Within r2SCAN+rVV10, a-Si12Te80Se8 (remark: a learned potential made the glass; this method failed its lab check; its conductivities tend to be low) is found to have a vibrational thermal conductivity at 600 K in the Allen–Feldman model of 0.130 W/m-K.

a-Si0.72Y0.21Al0.07O0.744N0.744 was studied in r2SCAN+rVV10 (remark: a learned potential made the glass; this method failed its lab check; its conductivities tend to be low), where its vibrational thermal conductivity at 600 K in the Allen–Feldman model equals 1.21 W/m-K.

Within r2SCAN+rVV10, amorphous 57.5Ta2O5-29.9TiO2-12.6ZrO2 (mol%) (remark: a learned potential made the glass; this method failed its lab check; its conductivities tend to be low) is found to have a vibrational thermal conductivity at 100 K in the Allen–Feldman model of 0.358 W/m-K, a vibrational thermal conductivity at 150 K in the Allen–Feldman model of 0.490 W/m-K, a vibrational thermal conductivity at 200 K in the Allen–Feldman model of 0.588 W/m-K, a vibrational thermal conductivity at 250 K in the Allen–Feldman model of 0.662 W/m-K, a vibrational thermal conductivity at 400 K in the Allen–Feldman model of 0.788 W/m-K and a vibrational thermal conductivity at 500 K in the Allen–Feldman model of 0.831 W/m-K.

Within r2SCAN+rVV10, a-Ge38In9Se53 (remark: a learned potential made the glass; this method failed its lab check; its conductivities tend to be low) is found to have a vibrational thermal conductivity at 600 K in the Allen–Feldman model of 0.208 W/m-K.

Within r2SCAN+rVV10, amorphous 50.9Ta2O5-24.6Nb2O5-24.6HfO2 (mol%) (remark: a learned potential made the glass; this method failed its lab check; its conductivities tend to be low) is found to have a vibrational thermal conductivity at 600 K in the Allen–Feldman model of 0.798 W/m-K.

amorphous 54HfO2-40.2SiO2-5.8Al2O3 (mol%) was studied in r2SCAN+rVV10 (remark: a learned potential made the glass; this method failed its lab check; its conductivities tend to be low), where its vibrational thermal conductivity at 100 K in the Allen–Feldman model equals 0.341 W/m-K, its vibrational thermal conductivity at 150 K in the Allen–Feldman model equals 0.466 W/m-K, its vibrational thermal conductivity at 200 K in the Allen–Feldman model equals 0.558 W/m-K, its vibrational thermal conductivity at 250 K in the Allen–Feldman model equals 0.627 W/m-K, its vibrational thermal conductivity at 400 K in the Allen–Feldman model equals 0.748 W/m-K and its vibrational thermal conductivity at 500 K in the Allen–Feldman model equals 0.789 W/m-K.

amorphous C56H33B11 at 2.242 g/cm³ was studied in r2SCAN+rVV10 (remark: a learned potential made the glass; the glass is under strong stress; this method failed its lab check; its conductivities tend to be low), where its vibrational thermal conductivity at 100 K in the Allen–Feldman model equals 0.408 W/m-K, its vibrational thermal conductivity at 150 K in the Allen–Feldman model equals 0.717 W/m-K, its vibrational thermal conductivity at 200 K in the Allen–Feldman model equals 1.01 W/m-K, its vibrational thermal conductivity at 250 K in the Allen–Feldman model equals 1.26 W/m-K, its vibrational thermal conductivity at 400 K in the Allen–Feldman model equals 1.80 W/m-K and its vibrational thermal conductivity at 500 K in the Allen–Feldman model equals 2.01 W/m-K.

Within r2SCAN+rVV10, a-Y40O60 (remark: a learned potential made the glass; this method failed its lab check; its conductivities tend to be low) is found to have a vibrational thermal conductivity at 600 K in the Allen–Feldman model of 1.03 W/m-K.